Compound	Space group	Case	Method	Remark	Result
SiH3N(CH3)2* → SiH2N(CH3)2* + H* over RuSi(110) in the CsCl structure type, Ru/Si-terminated, carrying 4.1 N(CH3)2/nm²	-	periodic surface cell of 0.97 square nanometres	optB88-vdW//rev-vdW-DF2	the same calculation in rev-vdW-DF2 missed its lab check on clean surfaces' barriers; the surface itself rearranges; the layer rearranges into a higher form than its reference, and a lower one may exist; a pose with a barely broken bond is lower; an adsorbed state may be short-lived; an earlier saddle may be higher; the top lies below the separated reactants or products	activation barrier from the adsorbed reactant -0.03 eV
HfF4(100) with one added HfF4 unit	-	reaction Hf* + 4 F* + 2 HNMe2(g) → HfF2(NMe2)2(g) + 2 HF(g) at the added Hf atom (originally bonded to 6 F), 1.52 nm² cell	HSE06-D3(BJ)//r2SCAN+rVV10	r2SCAN+rVV10 missed its lab check on which materials etch	overall reaction energy per atom removed 3.83 eV
pristine (110) facet of Mo	-	ordered monolayer of the thiol C7H8S (R-SH → RS* + ½ H2, R = benzyl), surface density 3.58 molecules per nm², 1 in each cell	optB88-vdW on rev-vdW-DF2 geometries	not checked against measurements; noisy by about 0.05 eV	work function of the uncoated surface 4.85 eV
HfSiO4	I41/amd	Y on Hf's site next to a vacancy of O, charge -1	r²SCAN	such values missed their lab check, which had only other elements; the frozen core may make Hf's shifts 10 to 20% too large	initial-state Hf 4f binding-energy shift from the perfect crystal (one atom 2.9 Å from the defect's centre) -0.40 eV
amorphous Ga-Zn oxide (Ga:Zn = 1:1)	-	O atom (bonded to 1 Ga and 2 Zn; 3.83 Å from the defect) at interstitial H (charge +1; as a hydroxyl; nearest metals Zn at 2.5 Å, Ga at 2.5 Å, Zn at 2.5 Å, Zn at 2.6 Å and Ga at 2.8 Å)	LAK on r2SCAN geometries	such values missed their lab check; a learned potential made the glass; includes a lasting rearrangement of the glass	quadrupole coupling C_Q of ¹⁷O 4.64 MHz
Ru (elemental ruthenium)	P63/mmc, hexagonal	ordered Sn-for-Ru substitution (1 per 16 Ru sites), charge-neutral Ru15Sn cell with P-6m2 symmetry, under [0001] uniaxial tensile stress, remaining stresses zero	GGA-PBEsol	-	true tensile stress (at 15% tensile strain) 33.5 GPa; true tensile stress (at 17.5% tensile strain) 32.1 GPa
gas-phase protolysis MgCp2 + HCl → MgCpCl + CpH	-	-	ωB97M-V//ωB97X-D3(BJ)	-	reaction enthalpy at 298 K -46.0 kJ/mol; Gibbs energy of reaction at 100 °C and 1 bar -58.8 kJ/mol; Gibbs energy of reaction at 200 °C and 1 bar -62.3 kJ/mol; Gibbs energy of reaction at 300 °C and 1 bar -65.6 kJ/mol; Gibbs energy of reaction at 400 °C and 1 bar -68.8 kJ/mol
MoP (molybdenum monophosphide)	P-6m2, hexagonal	beryllium diffusion via vacancies, substitutional on the P site, paired with a P vacancy, chemical potentials limited by the elemental phases or spontaneous vacancy formation, competing compounds neglected	r²SCAN	this method missed its lab check; diffusion in real samples may be far faster	activation energy of diffusion with equilibrium vacancies (Mo-rich) 3.92 eV; activation energy of diffusion with equilibrium vacancies (P-rich) 5.34 eV
m-hafnium(IV) oxide	-	carbon-titanium pair (C_O–Ti_Hf), charge -1, spin 1/2, on the O site with 4 Hf at a mean 2.20 Å, about C1 symmetry, nucleus: Hf with 6 O at 2.03 to 2.26 Å and 1 C at 2.34 Å, 2.34 Å from the atom with the most spin	PBEsol on HSE06 geometries	this charge is never the stable one	net spin on the atom (in its Voronoi cell) 0.071 electrons
Ta2C (ditantalum carbide)	P-3m1, trigonal	iron impurity atoms dissolved, rich limits from the elemental reference phases or the onset of spontaneous vacancy formation, neglecting secondary compound phases	optB86b-vdW on r2SCAN geometries	not checked against measurements	equilibrium activation energy of diffusion as an interstitial, from its most stable site (Ta-rich) 4.36 eV; equilibrium activation energy of diffusion as an interstitial, from its most stable site (C-rich) 5.35 eV
4H-carborundum	P63mc, hexagonal	nitrogen-scandium pair (N_C–Sc_Si), lowest-energy structure taken separately for each charge	r²SCAN	not checked against measurements	relaxation volume (charge 0) 6.4 Å³; slope of the formation energy with tensile biaxial strain in the (001) plane (charge 0) -230 meV/%; slope of the formation energy with tensile strain under uniaxial stress along [100] (charge 0, minimum over orientations) -107 meV/%; slope of the formation energy with tensile strain under uniaxial stress along [100] (charge 0, maximum over orientations) -61 meV/%
monoclinic zirconium(IV) oxide	-	germanium-yttrium pair (Ge_Zr–Y_Zr), charge 0, spin 1/2, about C1 symmetry, nucleus: O with 3 Zr at 2.05 to 2.17 Å, 2.74 Å from the atom with the most spin	HSE	a lower, rearranged state exists	isotropic ¹⁷O hyperfine coupling a -2.77 MHz; axial ¹⁷O hyperfine coupling b (A∥ = a + 2b) -3.10 MHz; quadrupole coupling eQVzz/h of ¹⁷O -0.63 MHz; field-gradient asymmetry η 0.87; net spin on the atom (in its Voronoi cell) 0.016 electrons; net p spin on the atom (in its PAW sphere) 0.015 electrons
AlN (aluminium nitride)	-	nickel-on-aluminum substitution (Ni_Al), charge +1, spin 1, about C3v symmetry, nucleus: Al with 4 N at 1.88 to 1.90 Å, 3.14 Å from the atom with the most spin, mean of 6 alike	HSE	may be spin-contaminated; the sign means little, as η is near 1	quadrupole coupling eQVzz/h of ²⁷Al 2.46 MHz; field-gradient asymmetry η 0.93
the reactant complex of the gas-phase abstraction Nb(CH3)3Cl2 + H → Nb(CH2)(CH3)2Cl2 + H2	-	doublet	PW6B95-D3(BJ)//ωB97X-D3(BJ)	not checked against measurements	enthalpy at 298 K relative to the separated reactants -1.5 kJ/mol
Ni2Al3	P-3m1	F trapped at a vacancy of Ni, F next to 2 Al, including the vacancy's formation, F taken from HF with release of H2, removed Ni referred to the pure element	r2SCAN+rVV10 on rescaled r2SCAN geometries	not checked against measurements	solution energy (without zero-point energy) 1.24 eV; solution energy (with zero-point energy from r2SCAN) 1.18 eV
GaAs (gallium monoarsenide)	-	osmium-on-gallium substitution (Os_Ga), μ_tot(q = 0) = 1 μB, μ_tot(q = -1) = 2 μB	r²SCAN	the spin is unsure; one charge would lose its carrier to a band; such values missed their lab check	emission width at 0 K (hole capture at charge -1) 0.11 eV